Computed values

According to rev-vdW-DF2, monoclinic Bi2 S1 Sc2 Se4 Te1 (space group C2/m, #12) has an energy of mixing from Bi4Se4TeS and Sc4Se4TeS in the C2/m structure of 33.32 meV/atom. At the DFT-LDA level, ScBi3Se4TeS (space group Cm) (remark: doubtful: it includes the strain energy of another functional's geometry) shows an energy of mixing from Bi4Se4TeS and Sc4Se4TeS in the C2/m structure of 5.112 meV/atom. According to LAK, monoclinic Bi1 S1 Sc3 Se4 Te1 (space group Cm, #8) (remark: doubtful: it includes the strain energy of another functional's geometry) has an energy of mixing from Bi4Se4TeS and Sc4Se4TeS in the C2/m structure of 6.028 meV/atom.